First-principles data

monoclinic hafnium oxide [No. 14], osmium substitutional on hafnium, total magnetization (μB): 1 for q = -3, 0 for q = -4, metastable minimum for q = -3 by HSE06 (remark: one charge is never the lowest (negative U); such barriers missed their lab check, and real ones can be far lower) → classical e⁻ capture barrier (CCD curve crossing, q$_{initial}$ = -3) 0.06 eV, Marcus barrier for conduction-band electron capture by the -3 charge state 0.06 eV
beta-silicon nitride, vacancy–vacancy defect pair (V$_{\mathrm{N}}$–V$_{\mathrm{Si}}$), 3-coordinate N site, mean N–Si bond length 1.74 Å, spin-only moments 1 μB (charge 0) and 0 μB (charge -1), charge 0 in a higher-lying local minimum by HISS (remark: such barriers missed their lab check, and real ones can be far lower) → classical hole-capture energy barrier from the crossing of the configuration-coordinate curves, initial charge -1 0.19 eV, hole capture barrier from Marcus theory (initial charge state -1) 0.15 eV
gallium nitride (GaN), gold in an interstitial position, total magnetization (μB): 0 for q = +1, 1 for q = 0, metastable minimum for q = +1 by DD-r2SCAN (remark: one vibration describes it poorly; such barriers missed their lab check, and real ones can be far lower) → classical e⁻ capture barrier (CCD curve crossing, q$_{initial}$ = +1) 0.09 eV